Calculated properties

| formula | symmetry | case | method | result |
|---|---|---|---|---|
| La₂ZrTiO₇ | Imma | - | r2SCANh | calculated maximum gap around the Fermi energy 4.384 eV; calculated electronic gap between occupied and empty levels 4.384 eV |
| L10 NiFe | - | point defect Pd(Fe), 25% Pd substitution | WC | DOS near EF (about ±0.4 eV) 0.811 states/eV per atom; spin polarization near the Fermi level -59.03 %; net spin magnetization integrated over the cell 11.32 Bohr magnetons; largest single-site spin moment (m_max) 2.838 Bohr magnetons |